DFT results

formula & symmetry & case & functional & remark & computed width of the largest electronic gap close to EF [eV] & computed occupied-unoccupied gap [eV] \\
\hline
rhombohedral Ba3Cr2S6 & R-3c & Sr at the Ba position, 1 in 12 & DFT-PBEsol & not the ground state & 0.573 & 0.573 \\
orthorhombic CsCuZnSe2 & Cmme & - & r2SCANh & - & 3.077 & 3.077 \\
Cd3HgS4 & P1 & - & DFT-PBEsol & - & 0.629 & 0.629 \\
AsP5 & - & Te at the P position (site 2 of 5) in a sheet, 1 in 25 & DFT-HSE06 & - & 1.048 & 0.000 \\